Calculated properties

- Sn₂GeSi₂ (space group #44): r2SCAN+SOC near-Fermi-level density of states (DOS, window half-width ≈ 0.4 eV) 0.076 states/eV per atom
- YCBr, N substituting for C in a sheet, 12.5% N: DFT (PBE) near-Fermi-level density of states (DOS, window half-width ≈ 0.4 eV) 0.234 states/eV per atom
- Ti3HfCN3 (space group R3m), under +4.5% of biaxial strain in the (0001) plane: optB86b-vdW near-Fermi-level density of states (DOS, window half-width ≈ 0.4 eV) 0.380 states/eV per atom
- B11 TiAg (space group #129): LAK near-Fermi-level density of states (DOS, window half-width ≈ 0.4 eV) 0.467 states/eV per atom